Simulation summary

Formula, Theory, Remark, Result
amorphous As15Se73S12, r²SCAN+rVV10, a learned potential made the glass, material density 4.054 g/cc; E-modulus 12.9 GPa; mean coordination number ⟨r⟩ 2.15; average distance between bonded atoms 2.353 Å; formation energy per atom 0.0508 eV per atom
non-crystalline Si0.9Mg0.1O1.5N0.27, DFT (r2SCAN), a learned potential made the glass, low-frequency dielectric constant 4.85
"non-crystalline La2O3–TiO2–ZrO2 (33.3 mol% La2O3, 56 mol% TiO2, 10.7 mol% ZrO2)", DFT (r2SCAN), a learned potential made the glass, low-frequency dielectric constant 23.5
amorphous Zn67Ga20In13 oxide, DFT (r2SCAN), a learned potential made the glass, low-frequency dielectric constant 12.7
non-crystalline Se82Ge18, r²SCAN with HSE06's shift, "a learned potential made the glass; this method failed a lab check: Tauc gap, between like materials", theoretical optical band gap Eg from the Tauc plot 1.71 eV
a-Ti58Ca24La12W6, DFT (r2SCAN), a learned potential made the glass, material density 4.231 g/cc; mean coordination number ⟨r⟩ 11.9; average distance between bonded atoms 3.246 Å; formation energy per atom 0.264 eV per atom
non-crystalline Se68Ge20Sb12, r²SCAN with HSE06's shift, a learned potential made the glass, real part of the refractive index at 1550 nm 2.673
non-crystalline Se52Te32As16, r²SCAN+rVV10, a learned potential made the glass, material density 4.926 g/cc; E-modulus 16.1 GPa; mean coordination number ⟨r⟩ 2.27; average distance between bonded atoms 2.545 Å; formation energy per atom 0.0523 eV per atom
glassy Si0.51Al0.25Y0.24OxNy (N/(N+O) = 0.08), r²SCAN+rVV10, a learned potential made the glass, material density 3.373 g/cc; E-modulus 103 GPa; cation coordination number (mean) 4.72; average distance between bonded atoms 1.912 Å; formation energy per atom -3.07 eV per atom
non-crystalline S30Se26Ge23As21, DFT (r2SCAN), a learned potential made the glass, low-frequency dielectric constant 9.46
"non-crystalline La2O3–SiO2–PbO (33.3 mol% La2O3, 37.3 mol% SiO2, 29.3 mol% PbO)", r²SCAN+rVV10, a learned potential made the glass, material density 5.996 g/cc; E-modulus 62.2 GPa; cation coordination number (mean) 5.60; average distance between bonded atoms 2.309 Å; formation energy per atom -3.12 eV per atom
non-crystalline Si0.495Al0.405Sr0.1O1.03N0.44, a learned potential, -, mass density ρm 2.979 g/cc; number of atoms per unit volume 78.86 atoms/nm³; mean coordination number (CN) of cations 4.417